First-principles data

Calculations on an Al atom (bonded to 4 O at 1.69 to 1.99 Å; 3.2 Å from the defect's centre; 1.2 Å into the amorphous Al2O3 from the interface) at an O vacancy with added 2 H (charge +4; 0.3 Å into the amorphous In3GaZn2O8 from the interface) in a stack of bilayer of a-Al₂O₃ on top of a-In₃GaZn₂O₈ with HSE (remark: one small model of the interface; includes a wider rearrangement of the stack; the passivant doesn't stay bonded at the defect; a lower structure may be missing) yield an intrinsic-atomic-orbital (IAO) charge of Al (ground state) of 1.35 e.